Calculated properties

Crystal; Space group; Theory; Bulk modulus [GPa]
CaMgNi2H6; Fm-3m; PBEsol; 110
InTiS2; P63/mmc; r²SCAN; 47
ScWN3; R-3; r²SCAN; 217
HgScTe; P4/nmm; r²SCAN; 59
Hf4CN2; C2/m; r²SCAN; 220
MnCoP4; P21212; r²SCAN; 180
TbScSe2; Fd-3m; r²SCAN; 88
TiGeO3; R3m; r²SCAN+rVV10; 128
ordered Hf0.5Zr0.5Ru; Fm-3m; r²SCAN; 201
CdInPS; Pmm2; r²SCAN; 62
Sc2WO6; P42/mnm; r²SCAN; 201
Mg3Se4; P-3m1; r²SCAN+rVV10; 61
SrCu9Ge4; I4/mcm; r²SCAN; 119
BaPdS; P213; PBEsol; 63
AlSbO4; Cmmm; r²SCAN; 226
BeAl31As32; P-43m; r²SCAN; 76